DFT results

Task: estimate the PET-OMAD-S (machine-learned potential) result for a neutral native Sr interstitial (Sr_i) in SrPd2Ge2 in #139 (supercell size: 25 atoms, reference: pure elements).
Answer: defect formation enthalpy ΔHf 3.31 eV

Task: estimate the r2SCAN result for a neutral S-on-Se antisite in In4S5Se in C2 (40-atom cell, from the pure elements).
Answer: defect formation enthalpy ΔHf -0.23 eV

Task: estimate the PBEsol result for a neutral N vacancy (next to 2 Ge and 1 Si) in GeSiN2O in P1 (30-atom cell, from the pure elements) (remark: doubtful: it relaxed to a cell whose proportions differ from the given one's by over 8%).
Answer: defect formation enthalpy ΔHf 3.78 eV

Q: What does PBE give for a neutral Hf monovacancy (VHf) in o-hafnium oxide in #29 (O-rich limit, 24-atom supercell)?
A: The defect formation enthalpy ΔHf is 5.49 eV.

Task: estimate the MACE-MPA-0 (machine-learned potential) result for a neutral Ge antisite on the Se site (GeSe) (next to 3 Sb) in GeSb2Se2Te2 in #160 (supercell size: 28 atoms, reference: pure elements) (remark: doubtful: it includes the strain energy of another functional's geometry).
Answer: defect formation enthalpy ΔHf 0.90 eV

Q: What does SevenNet-0 (machine-learned potential) give for a neutral native Te interstitial (Te_i) in wurtzite magnesium telluride (Mg-rich limit, 36-atom supercell)?
A: The defect formation enthalpy ΔHf is 3.28 eV.

Q: What does PET-OMat-S (machine-learned potential) give for a neutral native As interstitial (As_i) in Ga3PAs2 in #156 (supercell size: 36 atoms, reference: pure elements)?
A: The defect formation enthalpy ΔHf is 3.13 eV.

Q: What does LDA give for a neutral native W interstitial (W_i) in WSeTe in #6 (supercell size: 24 atoms, reference: pure elements) (remark: doubtful: it includes the strain energy of another functional's geometry)?
A: The defect formation enthalpy ΔHf is 4.40 eV.

Q: What does r²SCAN+rVV10 give for a neutral As antisite on the Pt site (AsPt) in platinum diarsenide in #164 (As-rich limit, 27-atom supercell) (remark: doubtful: it includes the strain energy of another functional's geometry)?
A: The defect formation enthalpy ΔHf is 0.47 eV.

Q: What does MACE-MPA-0+D3(BJ) (machine-learned potential) give for a neutral Se antisite on the Cl site (SeCl) in Al2Se2ClBr in #25 (24-atom supercell, -1.2% in-plane biaxial strain, (001)-oriented in the ordered crystal's frame, pure-element reservoirs)?
A: The defect formation enthalpy ΔHf is 1.87 eV.

Q: What does optB86b-vdW give for a neutral Mg vacancy (7-fold site) in Mg3Sb2 in P-3m1 (under -1.5% of biaxial strain in the (0001) plane, 45-atom cell, Mg-rich) (remark: doubtful: it includes the strain energy of another functional's geometry)?
A: The defect formation enthalpy ΔHf is 1.48 eV.

Q: What does PET-OMat-S (machine-learned potential) give for a neutral Sb-on-Te antisite (site 7 of 7) in GeBiSb3Te7 in P3m1 (36-atom cell, from the pure elements) (remark: doubtful: it includes the strain energy of another functional's geometry)?
A: The defect formation enthalpy ΔHf is 0.34 eV.

Task: estimate the SevenNet-0 (machine-learned potential) result for a neutral Ni vacancy in YNi2B2C in I4/mmm (30-atom cell, from the pure elements).
Answer: defect formation enthalpy ΔHf 1.56 eV

Task: estimate the r2SCAN result for a neutral Cr monovacancy (VCr) in CrFeO3 in #148 (supercell size: 40 atoms, reference: pure elements) (remark: doubtful).
Answer: defect formation enthalpy ΔHf 6.81 eV

Task: estimate the r2SCAN result for a neutral Si-on-Ge antisite in SiGe in R-3m (64-atom cell, Si-rich).
Answer: defect formation enthalpy ΔHf 0.02 eV

Task: estimate the PBE result for a neutral Hf monovacancy (VHf) in HfZrCN in #123 (supercell size: 32 atoms, reference: pure elements) (remark: doubtful: it includes the strain energy of another functional's geometry).
Answer: defect formation enthalpy ΔHf 4.54 eV

Task: estimate the SCAN result for neutral N at an interstitial site (N_i) in Pd6GeSi2 in #143 (supercell size: 27 atoms, reference: pure elements) (remark: doubtful: it includes the strain energy of another functional's geometry).
Answer: defect formation enthalpy ΔHf 1.99 eV

Q: What does LDA give for neutral O at an interstitial site (O_i) in hexagonal diamond silicon in #194 (supercell size: 36 atoms, reference: pure elements) (remark: doubtful: it includes the strain energy of another functional's geometry)?
A: The defect formation enthalpy ΔHf is -3.10 eV.

Q: What does PBEsol give for a neutral Mo antisite on the W site (MoW) in W2MoSi6 in #21 (supercell size: 36 atoms, reference: pure elements) (remark: doubtful: it includes the strain energy of another functional's geometry)?
A: The defect formation enthalpy ΔHf is -0.58 eV.

Task: estimate the PBE result for a neutral S monovacancy (VS) in Pb2CdS2Se in #164 (supercell size: 24 atoms, reference: pure elements) (remark: doubtful: it includes the strain energy of another functional's geometry).
Answer: defect formation enthalpy ΔHf 1.94 eV

Q: What does SevenNet-0+D3(BJ) (machine-learned potential) give for a neutral Mg monovacancy (VMg) (6-fold site) in Mg2Pd3O8 in #186 (supercell size: 26 atoms, reference: pure elements)?
A: The defect formation enthalpy ΔHf is 6.66 eV.

Task: estimate the PBEsol result for a neutral P monovacancy (VP) (next to 4 In) in In4AlP3As2 in #8 (supercell size: 30 atoms, reference: pure elements).
Answer: defect formation enthalpy ΔHf 2.21 eV

Task: estimate the SevenNet-l3i5 (machine-learned potential) result for a neutral H interstitial in TaNbC2 in R-3m (28-atom cell, from the pure elements).
Answer: defect formation enthalpy ΔHf 1.86 eV

Q: What does PET-MAD-S 1.6 (machine-learned potential) give for a neutral Ge monovacancy (VGe) (4-fold site) in SnSi4C3Ge2 in #156 (supercell size: 30 atoms, reference: pure elements)?
A: The defect formation enthalpy ΔHf is 0.58 eV.

Q: What does PBEsol give for a neutral Te monovacancy (VTe) (site 1 of 4) in SnGe4STe4 in #8 (supercell size: 30 atoms, reference: pure elements) (remark: doubtful: it includes the strain energy of another functional's geometry)?
A: The defect formation enthalpy ΔHf is 1.95 eV.

Task: estimate the PBEsol result for a neutral Hf vacancy in Zr2HfSiO8 in Cmmm (48-atom cell, from the pure elements) (remark: doubtful: it includes the strain energy of another functional's geometry).
Answer: defect formation enthalpy ΔHf 14.95 eV

Q: What does LDA give for a neutral O interstitial in TiO2 in P6222 (27-atom cell, O-rich)?
A: The defect formation enthalpy ΔHf is 0.47 eV.

Task: estimate the MACE-MPA-0 (machine-learned potential) result for a neutral Si antisite on the Ge site (SiGe) in WMoGeSi3 in #99 (supercell size: 24 atoms, reference: pure elements).
Answer: defect formation enthalpy ΔHf -0.61 eV

Q: What does PBE+D3(BJ) give for a neutral Te monovacancy (VTe) (site 1 of 2) in indium monotelluride in #187 (Te-rich limit, 32-atom supercell) (remark: doubtful)?
A: The defect formation enthalpy ΔHf is 2.17 eV.

Q: What does r2SCAN give for a neutral N monovacancy (VN) in TaNbN2 in #38 (in-plane strain: +3% biaxial, plane: (11-20), cell size: 32 atoms, μi = μi(pure element))?
A: The defect formation enthalpy ΔHf is 3.23 eV.

Q: What does PET-OMat-S (machine-learned potential) give for a neutral P monovacancy (VP) (site 1 of 3) in Ga2BP3 in #9 (supercell size: 36 atoms, reference: pure elements)?
A: The defect formation enthalpy ΔHf is 2.70 eV.

Q: What does r2SCAN give for a neutral N-on-Ge antisite in Ge3Si3N8 in P-6 (28-atom cell, from the pure elements)?
A: The defect formation enthalpy ΔHf is 7.77 eV.